First-principles data

the gas-phase dissociative ionization e⁻ + InH2F → InH2⁺ + F + 2 e⁻; CCSD(T)//ωB97X-D3(BJ) (remark: not checked against measurements); 0 K thermochemical threshold energy: 11.81 eV
the gas-phase ion-pair formation e⁻ + SiEt(NMe2) → SiEt⁺ + NMe2⁻ + e⁻; PBE0-D3(BJ)//ωB97X-D3(BJ) (remark: not checked against measurements); 0 K thermochemical threshold energy: 10.25 eV
electron-impact fragmentation of Ni(CO)3(N2) gas into the anion Ni(CO)3⁻ and the cation N2⁺; B2GP-PLYP-D3(BJ)//ωB97X-D3(BJ) (remark: not checked against measurements; spin-contaminated); 0 K thermochemical threshold energy: 15.39 eV
gas-phase dissociative ionization e⁻ + MoCp(CO)2(NO) → MoCp(CO)2⁺ + NO + 2 e⁻; r2SCAN-D4//ωB97X-D3(BJ) (remark: not checked against measurements; a ground state's spin is unsure); 0 K thermochemical threshold energy: 10.80 eV